Computed values

Formula & System & Functional & Remark & Ga 1s XPS binding energy shift (initial-state approximation) referenced to the mean of all Ga sites in the defect-free film [eV] & Initial-state contribution to the Ga 1s binding energy shift, referenced to the same atom with no defect present [eV] \\
\hline
a-InGaZnO4 obtained at a quenching rate of 3 K ps⁻¹ & Ga atom (bonded to 4 O; 2.80 Å from the defect) at an O vacancy (charge +2; the missing O was bonded to 3 In; nearest metals In at 2.3 Å, In at 2.6 Å, In at 2.7 Å, Ga at 2.8 Å and Ga at 3.1 Å) & r2SCAN & not checked against measurements; a learned potential made the glass; without the cell's charged background, about 0.2 eV higher per unit of positive charge; with the core hole its sign may differ & -0.02 & 0.10 \\